Calculations on the point defect I_Br (2-fold site) in Rb2NaScBr6 in I4/m (1 in 30) with PET-OMat-S (machine-learned potential) yield a substitution energy of 0.69 eV.

With r²SCAN+D3(BJ)-ATM, we obtain for the point defect C_N in HfTiN in P3m1 (1 in 9) a substitution energy of 1.96 eV.

Calculations on the point defect Zn_Ag in SrAg2Al3 in P6/mmm (1 in 12) with r²SCAN+SOC (remark: doubtful: it includes the strain energy of another functional's geometry) yield a substitution energy of 0.12 eV.

With DFT-LDA, we obtain for the point defect Sn_In in LiInPb2O6 in R3 (1 in 4) (remark: doubtful: it includes the strain energy of another functional's geometry) a substitution energy of -0.79 eV.

With r²SCAN+rVV10, we obtain for Hf substituting for Fe (site 2 of 2) in FeSi2 in Cmce (1 in 16) a substitution energy of 3.13 eV.

With MACE-MPA-0 (machine-learned potential), we obtain for the point defect Ag_Cu (site 2 of 2) in Cu3Al in Pmmn (1 in 24) a substitution energy of 0.54 eV.

With r²SCAN+SOC, we obtain for the point defect Pd_Pt in A15 Ta3Pt (1 in 8) (remark: doubtful: it includes the strain energy of another functional's geometry) a substitution energy of 1.25 eV.

Calculations on the point defect Zn_Pd (next to 6 Ag, 4 Pd and 2 Sn) in Pd3Ag2Sn in P2/m (1 in 12) with vdW-DF2 (remark: doubtful: it includes the strain energy of another functional's geometry) yield a substitution energy of 0.49 eV.

Calculations on the point defect Zn_Sn (next to 2 Bi, 6 Sc and 4 Sn) in Sc2Sn3Bi in I4_1/amd (1 in 12) with DFT (PBEsol) (remark: doubtful: it relaxed to a cell whose proportions differ from the given one's by over 8%) yield a substitution energy of 0.55 eV.

Calculations on the point defect W_Mo (site 2 of 3) in TiNbMo6 in P4/mmm (1 in 24) with GAM yield a substitution energy of -0.04 eV.

With HSE06 hybrid DFT, we obtain for the point defect Pb_Y in YScCu2O2Se2 in P4mm (1 in 4) (remark: doubtful: it includes the strain energy of another functional's geometry) a substitution energy of 6.50 eV.

Calculations on the point defect Bi_Se (next to 1 Mo and 2 W) in W2TiMoSe8 in Pmm2 (1 in 16) with HSE06 hybrid DFT (remark: doubtful: it includes the strain energy of another functional's geometry) yield a substitution energy of 2.46 eV.

Calculations on the point defect Zn_Ga (site 3 of 3) in InGa5As6 in P-4m2 (1 in 20) with MACE-MPA-0 (machine-learned potential) yield a substitution energy of 0.17 eV.

Calculations on Ta substituting for Zr in ZrNbCo4 in F-43m (1 in 4) with DFT (PBEsol) yield a substitution energy of 0.18 eV.

With HSE06 hybrid DFT, we obtain for the point defect Sc_Hf in Be2Hf in P6/mmm (1 in 12) a substitution energy of 0.40 eV.

With DFT-LDA, we obtain for Sb substituting for Zn in BeZnSi2P4 in I-4 (1 in 4) (remark: doubtful: it includes the strain energy of another functional's geometry) a substitution energy of 3.36 eV.

Calculations on In substituting for Au in Au in Fm-3m (1 in 27) with r²SCAN+SOC (remark: doubtful: it includes the strain energy of another functional's geometry) yield a substitution energy of -0.81 eV.

With OFR2, we obtain for the point defect Se_Br in Cs2TaBrI5 in I4mm (1 in 4) (remark: doubtful: it includes the strain energy of another functional's geometry) a substitution energy of 0.33 eV.

Calculations on the point defect Hf_Zr in ZrAu2Al in Fm-3m (1 in 8) with r2SCAN meta-GGA yield a substitution energy of 0.20 eV.

Calculations on the point defect N_S (site 2 of 2) in La8As3PS4 in R-3m (1 in 8) with DFT (PBEsol) yield a substitution energy of 2.52 eV.

Calculations on Nb substituting for Re in SrReF6 in R-3 (1 in 4) with PET-OMat-S+D3(BJ) (machine-learned potential) (remark: doubtful: it relaxed to a cell whose proportions differ from the given one's by over 8%) yield a substitution energy of -4.31 eV.

With r2SCAN meta-GGA, we obtain for Tl substituting for Hg in AgHg2GaSe4 in I-42m (1 in 8) a substitution energy of 0.28 eV.

With BLYP, we obtain for Si substituting for Al (site 1 of 4) in Al7P6As in Imm2 (1 in 14) (remark: doubtful: it includes the strain energy of another functional's geometry) a substitution energy of 2.57 eV.

Calculations on Fe substituting for Al (5-fold site) in La2Pd4InAl3 in C222 (1 in 9) with DFT (PBEsol) yield a substitution energy of 2.14 eV.